First-principles data

compound; symmetry; system; theory; remark; result
AlN; -; pair made of a N-site vacancy and H in an interstitial position; HSE06; -; "transition level above valence band (0/-1) 4.76 eV; transition level below conduction band (0/-1) 0.84 eV; transition level above valence band (-1/-2) 5.27 eV; transition level below conduction band (-1/-2) 0.33 eV"
AlGaTe3; Cc; F at the Te position, crystallographic site 4a located at 0.4, 0.08, 0.65; HSE06; further charges may be stable; "transition level above valence band (+1/-1) 0.68 eV; transition level below conduction band (+1/-1) 0.72 eV"